When a (201̄)-oriented surface of Cr₂S₄V in C2/m, #12 (S-terminated, with Cr beneath, from the bulk band edges) is calculated with r2SCAN meta-GGA, the ionization potential (IP) is 5.29 eV.

We ran r²SCAN+rVV10 on a (110)-oriented surface of Ba₄SSe₂Te in Imma, #74 (Ba4SSe2Te-terminated, with Ba4SSe2Te beneath, from the bulk band edges) and found that its conduction band minimum below the vacuum level is 2.46 eV.

When a (101̄0)-oriented surface of Ag₂Ga in P6̄2m, #189 (terminated by half a plane of Ag₂Ga, with Ag beneath) is calculated with r2SCAN meta-GGA, the workfunction is 4.35 eV.

We ran r2SCAN meta-GGA on the (001) surface of Li4P2O8·4H2O in P21/c (ending in H (out of OH) over O (out of OH), O, H, H, H, O, PO, LiO, O, 2 Li, O, LiO, PO, O, H, H, H, O, OH, OH and O) and found that its surface formation energy is 0.55 J/m².

When interstitial O in MgSb2O4 in P42/mbc is calculated with r²SCAN with HSE06 band edges, the (2+/0) charge transition level above the VBM is 0.91 eV, the (2+/0) charge transition level below the CBM is 2.52 eV, the (-/2-) charge transition level above the VBM is 2.27 eV and the (-/2-) charge transition level below the CBM is 1.16 eV.

When W migration by the interstitial mechanism in Sc2O3 in Ia-3 (bixbyite, charge +6) is calculated with HSE06 hybrid DFT (remark: r2SCAN's barrier changed by -1.05 eV from the smaller supercell to the larger, so it may not be converged in the cell's size; In r2SCAN a form with the displaced host atom further from the guest, or the host further rearranged, lies up to 1.3 eV below the lowest compact form), the 3D migration barrier is 2.39 eV.

When a (001)-oriented surface of CuS₂Y in P2₁2₁2₁, #19 (S-terminated, with YCu beneath, from the bulk band edges) is calculated with r2SCAN meta-GGA, the ionization potential (IP) is 5.54 eV.

We ran r²SCAN+rVV10 with HSE06 band edges on Cl on S's site in Ba2TiS4 in P21/m (site 2e at 0.63 0.25 0.95) (remark: further charges may be stable) and found that its ZPL (h⁺ capture at q = 0) is 2.50 eV, its lattice relaxation energy for hole capture by the 0 charge state is 0.54 eV, its mean phonon energy ħω for hole capture at q = 0 is 33 meV, its lower limit of the Huang-Rhys parameter for hole capture at q = 0 is 16.7, its classical barrier for nonradiative hole capture in charge state 0 is 1.75 eV and its PL peak position for radiative hole capture by the 0 charge state is 1.95 eV.

When the point defect Si_Ga in Ba₂GaTe₅Y in Cmc2₁, #36 is calculated with r²SCAN+rVV10 with HSE06 band edges (remark: further charges may be stable), the (+/0) charge transition level above the VBM is 0.68 eV and the (+/0) charge transition level below the CBM is 0.40 eV.

We ran r2SCAN meta-GGA on a (011)-oriented surface of La₂Ni₂Zn in Immm, #71 (La-terminated, with Ni beneath) and found that its mean tensile surface stress (τ_11 + τ_22)/2 is 1.0 N/m.

We ran HSE06 hybrid DFT on P on Si's site in SiSe2 in I-42d and found that its (+/0) charge transition level above the VBM is 1.88 eV, its (+/0) charge transition level below the CBM is 1.39 eV, its (0/-) charge transition level above the VBM is 1.95 eV and its (0/-) charge transition level below the CBM is 1.33 eV.

We ran r2SCAN meta-GGA on BiS₄Sc₆ in Cmcm, #63 and found that its shortest Sc–S bond length is 2.49 Å and its shortest Bi–Sc bond length is 2.96 Å.